- La6RuPt2Pd (R3), neutral H interstitial, 30-atom cell, from the pure elements: r2SCAN formation energy -0.65 eV